InGaZnO4 in the amorphous phase, Zn atom (bonded to 4 O; 2.44 Å from the defect) at interstitial H (charge -1; as H on metal; nearest metals In at 1.8 Å, In at 2.2 Å, Zn at 2.4 Å, Ga at 3.1 Å and Ga at 3.3 Å) / DFT (r2SCAN) (remark: not checked against measurements; a learned potential made the glass; usually not the lowest form at this charge; includes a lasting rearrangement of the glass; without the cell's charged background, about 0.2 eV higher per unit of positive charge; with the core hole its sign may differ) / initial-state Zn 1s binding-energy shift (relative to its element's mean in the defect-free film): 0.06 eV / initial-state Zn 1s binding-energy shift (relative to the same atom without the defect): 0.05 eV
MoP [P-6m2], Ca diffusion by exchange with a vacancy, substitutional on the Mo site, paired with a Mo vacancy, chemical potentials limited by the elemental phases or spontaneous vacancy formation, competing compounds neglected / RPBE on r2SCAN geometries (remark: the same calculation in r2SCAN missed its lab check; a structure wasn't relaxed in its final electronic state; diffusion in real samples may be far faster) / activation energy of diffusion with equilibrium vacancies (Mo-rich): 5.56 eV / activation energy of diffusion with equilibrium vacancies (P-rich): 4.31 eV